| Compound | Symmetry | Functional | Result |
|---|---|---|---|
| monoclinic CoFeP2 | P21/m | r²SCAN | mean ε2 over 800–2500 nm (interband only, no Drude term) 15 |
| orthorhombic ordered W0.375Mo0.625 | Cmmm | r²SCAN | mean W Bader volume 16.7 Å3; mean Mo Bader volume 15.2 Å3 |
| orthorhombic GaCaBa2Te5 | Cmc21 | r2SCAN+rVV10 | hull distance 87 meV per atom; atomisation energy per atom 3.88 eV atom⁻¹; mass density 5.33 g/cm^3; formation energy per atom including spin-orbit coupling -1.410 eV atom⁻¹ |
| rhombohedral Rh9MoV2 | R3m | r²SCAN | K0 284 GPa |
| orthorhombic PdAgSbSe3 | P212121 | r2SCAN+rVV10 | occupation n_5p per Sb atom 2.6; occupation n_4p per Se atom 4.5; occupied Se 4p band centre relative to the VBM -3.17 eV |
| orthorhombic InZnSc3 | Cmcm | r²SCAN | shear modulus G 39.9 GPa; E-modulus 101 GPa; Poisson ratio 0.26; mass density 4.87 g/cm^3; bulk modulus of elasticity 71.4 GPa; elastic anisotropy index Aᵁ 2.0 |
| tetragonal Sn3ZnPd4Y2 | P-4m2 | r²SCAN | occupation n_5s per Sn atom 1.4; occupied Sn 5s band centre relative to EF -7.95 eV; occupation n_5p per Sn atom 3.0; occupied Sn 5p band centre relative to EF -3.00 eV |
| Zr2CoNi6 | C2/m | r²SCAN | average partial charge on zirconium by Bader partitioning 1.62 e; average partial charge on cobalt by Bader partitioning -0.28 e; average partial charge on nickel by Bader partitioning -0.49 e |
| EuGe2I6 | C2/m | HSE | calculated band-gap energy 2.24 eV |
| orthorhombic Mn2ZrBC | Cmcm | r²SCAN | reflectance at 450 nm 51 %; reflectance at 550 nm 55 %; reflectance at 633 nm 56 %; reflectance at 650 nm 56 % |
| C12H8MnN2O4 | C2/c | r2SCAN+rVV10 | mean N Bader volume 14.4 Å3; mean H Bader volume 5.3 Å3; mean Mn Bader volume 10.5 Å3; mean C Bader volume 9.6 Å3; mean O Bader volume 15.5 Å3 |
| monoclinic CuPd5Ge | C2/c | r²SCAN | small-sphere absorption in water over the 400–700 nm range 18 μm²/μm³; small-sphere absorption in water over the 700–1350 nm range 4.4 μm²/μm³ |